Calculated properties

Calculations on the reaction SiH2I* → SiH2* + I* on Si-terminated HfSi(210) (axes b < c < a) with rev-vdW-DF2 yield a Si-I distance in the transition state (breaking bond) of 3.03 Å, a magnitude of the transition state's imaginary frequency (rigid slab) of 46 cm-1, a net Bader charge on the adsorbate in the transition state of -0.76 e and a zero-point correction to the forward barrier of -0.01 eV.
Calculations on the TiSi₂(111) surface reaction SiH₂I₂* → SiH₂I* + I* (C54 structure, Si-terminated slab, 15.4 at./nm² of preadsorbed F) (simulation cell of 1.36 nm² in the surface plane) with rev-vdW-DF2 (remark: the layer has a lower arrangement that the search missed; the surface itself rearranges; counts from the reactant's rearranged layer; the top may be too high, as its layer is in a higher form than the reactant's; may include a further rebuilding of the surface) yield a Si-I distance in the transition state (breaking bond) of 2.61 Å, a magnitude of the transition state's imaginary frequency (rigid slab) of 69 cm-1, a net Bader charge on the adsorbate in the transition state of 0.10 e and a zero-point correction to the forward barrier of -0.02 eV.
With rev-vdW-DF2, we obtain for dissociation of adsorbed SiH₂I₂ into SiH₂I* and I* on Si-terminated CoSi₂(111) bearing 1.3 ⁱPr-amd per nm² (1.49 nm² cell, iPr-amd: N,N'-diisopropylacetamidinate) a Si-I distance in the transition state (breaking bond) of 2.78 Å, a magnitude of the transition state's imaginary frequency (rigid slab) of 13 cm-1, a net Bader charge on the adsorbate in the transition state of -0.45 e and a zero-point correction to the forward barrier of -0.03 eV.